Computed values

At the r2SCAN level, an O atom (bonded to 1 In and 2 Ga; 2.83 Å from the defect) at an O vacancy (charge 0; the missing O was bonded to 3 In and 1 Ga; nearest metals In at 1.5 Å, In at 2.1 Å, Ga at 2.5 Å, In at 2.8 Å and Ga at 3.5 Å) in amorphous InGaZnO4 (remark: such values missed their lab check; a learned potential made the glass) shows a quadrupole coupling C_Q of ¹⁷O of 5.18 MHz and a field-gradient asymmetry η of 0.31.